First-principles data

At the r2SCAN+rVV10//rev-vdW-DF2 level, HfNI adsorbed on the Hf/N-terminated HfN(100) surface (remark: the same calculation in rev-vdW-DF2 missed its lab check; the program warned about an electronic state) shows a ΔE_form (ref. Hf(s), HI(g), NH3(g), H2(g)) of -2.95 eV.
At the RPBE//rev-vdW-DF2 level, CH2CH2OH on Ru(0001) precovered with 1.3 ethylbenzene molecules per nm² (1.59 nm² cell, PhEt: ethylbenzene) (remark: the same calculation in rev-vdW-DF2 missed its lab check on clean surfaces) shows a formation energy w.r.t. CH4(g) + H2O(g) + H2(g) of 2.82 eV.
At the r2SCAN+rVV10//rev-vdW-DF2 level, adsorbed cyclo-C(C)CHCHCHCH on the (111) surface of rhodium (remark: the same calculation in rev-vdW-DF2 missed its lab check; the slab's lower magnetic state isn't used) shows a formation energy relative to CH4(g) and H2(g) of 6.22 eV.
According to HSE06, an O vacancy in amorphous In-Ga oxide (In:Ga = 1:1) (mean over 4 sites with 2 In + 1 Ga around the O site, Fermi level at the conduction band minimum, against ½O2) (remark: a learned potential made the glass; not checked against measurements; some of its traps are shallow in r2SCAN, and may ionise in a larger cell) has a ΔE_f (charge 0) of 3.10 eV.
According to RPBE//rev-vdW-DF2, BN(CH3)2(ads) on W(110) (remark: the same calculation in rev-vdW-DF2 missed its lab check) has a formation energy (gas-phase reference states: BH3, NH3, CH4, H2) of 0.15 eV.
According to optB88-vdW//rev-vdW-DF2, CHCCHCC adsorbed on the Al/Co-terminated CoAl(110) surface (remark: the same calculation in rev-vdW-DF2 missed its lab check) has a formation energy relative to CH4(g) and H2(g) of 6.10 eV.
At the DD-PBE0 level, self-trapped holes (a peroxide at charge +2) in amorphous InGaZnO4 of low density (5.24 g/cm³) (on atoms within a few Å of an O site at the top of the valence band, originally bonded to Zn at 1.83 Å, Zn at 1.90 Å, In at 2.11 Å, Fermi level at the conduction band minimum, against the perfect film) (remark: a learned potential made the glass; not checked against measurements, and a related check on crystals missed; one site in one model) shows a ΔE_f (charge +2) of 5.35 eV.
According to RPBE//rev-vdW-DF2, the amidinate species CuO(Me-amd) adsorbed on a (111)-oriented copper surface (Me-amd: N,N'-dimethylacetamidinate) (remark: the same calculation in rev-vdW-DF2 missed its lab check) has an energy of formation from Cu(s), CH4(g), NH3(g), H2O(g) and H2(g) of 7.01 eV.
At the HISS level, oxygen interstitial (O_i) in a-In-Ga-Zn-O with In:Ga:Zn = 1:2:1 (at a site where it rests at charge 0 as a peroxide ion, with O bonded to Ga at 1.93 Å, Zn at 2.11 Å, and O bonded to Ga at 1.93 Å, In at 2.23 Å, Fermi level at the conduction band minimum, against ½O2) (remark: a learned potential made the glass; not checked against measurements, and a related check on crystals missed; one site in one model) shows a ΔE_f (charge 0) of 1.17 eV and a ΔE_f (charge -2) of -1.90 eV.
According to RPBE//rev-vdW-DF2, CHCHCHCHCH(ads) on Ni(111) (remark: the same calculation in rev-vdW-DF2 missed its lab check) has a formation energy relative to CH4(g) and H2(g) of 6.82 eV.
According to HSE06, fluorine interstitial (F_i) in a-In-Ga-Zn-O with In:Ga:Zn = 5:1:3 (site occupied as fluoride at defect charge -1, F lying 2.16 and 2.23 Å from two In cations and 2.30 Å from one Zn, electron chemical potential at the CBM, ½F2 reference state) (remark: a learned potential made the glass; not checked against measurements; one site in one model) has a ΔE_f (charge -1) of -3.14 eV.
According to r2SCAN+rVV10//rev-vdW-DF2, CH2CC(C)CHCHC adsorbed on the Ni/Si-terminated NiSi(111) surface (remark: the same calculation in rev-vdW-DF2 missed its lab check) has a formation energy relative to CH4(g) and H2(g) of 9.83 eV.
At the optB88-vdW//rev-vdW-DF2 level, SiH2Cl adsorbed on silicon-terminated CoSi2(111) after deposition of 16.1 at./nm² of silicon (surface cell area 1.12 nm²) (remark: the same calculation in rev-vdW-DF2 missed its lab check on clean surfaces) shows a formation energy w.r.t. SiH4(g) + HCl(g) + H2(g) of -1.56 eV and an adsorption energy difference from the bare surface (positive if weaker) of 0.16 eV.
At the RPBE//rev-vdW-DF2 level, cyclo[CCCCCH(O)CH] adsorbed on Mo(110) (remark: the same calculation in rev-vdW-DF2 missed its lab check) shows a formation energy w.r.t. H2O(g) + CH4(g) + H2(g) of 8.75 eV.
At the rev-vdW-DF2 level, Al(C2H5) adsorbed on the Al/Ni-terminated NiAl(110) surface (remark: this method missed its lab check) shows a formation energy w.r.t. Al(s) + CH4(g) + H2(g) of 0.43 eV.
At the optB88-vdW//rev-vdW-DF2 level, CH3CH2C on the Si-terminated IrSi(011) surface (axes b < a < c) (remark: the same calculation in rev-vdW-DF2 missed its lab check) shows a formation energy relative to CH4(g) and H2(g) of 2.65 eV.